Computed values

| compound | symmetry | system | method | remark | lowest resonant phonon-scattering frequency, sharp or broad, from the scattering phase shifts [THz] |
|---|---|---|---|---|---|
| 3C-carborundum | - | Pb on the C site (Pb_C), charge state +3, 3 unpaired electrons | r2SCAN + T-matrix | not checked against measurements; the defect's scattering is probably a little low; a charged defect's resonance can depend on the cell's size; leaves out scattering by the defect's spin or reorientation | 2.5 |
| C (carbon) | Fd-3m | substitutional Co dopant (Co_C), net charge +1 e | r2SCAN + T-matrix | not checked against measurements | 8.1 |